Calculations on CH₃NH* → CH₃N* + H* on Mo(110) with rev-vdW-DF2 yield a N-H separation at the saddle point for the dissociating bond of 1.24 Å, an imaginary frequency of the transition state (magnitude, rigid slab) of 765 cm⁻¹, a q_Bader(ads) at the TS of -0.74 e and a change in forward activation energy on including zero-point energy of -0.18 eV.
Calculations on the reaction NH2N* → NHN* + H* on N-terminated ε-TaN(10-11) with rev-vdW-DF2 yield a N-H separation at the saddle point for the dissociating bond of 1.32 Å, an imaginary frequency of the transition state (magnitude, rigid slab) of 1430 cm⁻¹, a q_Bader(ads) at the TS of -0.97 e and a change in forward activation energy on including zero-point energy of -0.16 eV.
Calculations on the reaction Ti(CH3CH(CH3)O)2(NH3)* → Ti(CH3CH(CH3)OH)(CH3CH(CH3)O)(NH2)* on N/Ti-terminated TiN(100) with rev-vdW-DF2 yield a N-H separation at the saddle point for the dissociating bond of 1.36 Å, a r(O···H) of the newly forming bond in the transition structure of 1.19 Å, an imaginary frequency of the transition state (magnitude, rigid slab) of 982 cm⁻¹, a q_Bader(ads) at the TS of -0.01 e and a change in forward activation energy on including zero-point energy of -0.10 eV.
Calculations on H abstraction from N₂H₄* by Me-amd* yielding NH₂NH* and HMe-amd* on the (111) surface of rhodium (HMe-amd: N,N'-dimethylacetamidine, Me-amd: N,N'-dimethylacetamidinate) with rev-vdW-DF2 yield a N-H separation at the saddle point for the dissociating bond of 1.31 Å, a r(N···H) of the newly forming bond in the transition structure of 1.32 Å, an imaginary frequency of the transition state (magnitude, rigid slab) of 1255 cm⁻¹, a q_Bader(ads) at the TS of -0.40 e and a change in forward activation energy on including zero-point energy of -0.15 eV.